DFT results

Task: estimate the r2SCAN + SOC result for negative charge carriers (e⁻) in hexagonal ScAlCO [No. 186].
Answer: highest power factor normalised by the relaxation time at 300 K 19 ×10¹⁰ W/(m K² s), highest power factor normalised by the relaxation time at 600 K 60 ×10¹⁰ W/(m K² s) and highest power factor normalised by the relaxation time at 900 K 100 ×10¹⁰ W/(m K² s)

Q: What does r2SCAN + SOC give for p-type carriers in rhombohedral K3MnCrO8 [No. 160] (remark: The undoped crystal's own electrons and holes change the coefficient by 10 μV/K or more up to 10¹⁹ per cm³ at 900 K, and the second set's often at heavier doping and lower temperature too. Those values hang on the gap, and on giving electrons and holes the same relaxation time. r2SCAN usually makes a gap too narrow. HSE06 gives these bands a gap of 2.05 eV)?
A: The highest power factor normalised by the relaxation time at 300 K is 6.8 ×10¹⁰ W/(m K² s), the highest power factor normalised by the relaxation time at 600 K is 13 ×10¹⁰ W/(m K² s) and the highest power factor normalised by the relaxation time at 900 K is 13 ×10¹⁰ W/(m K² s).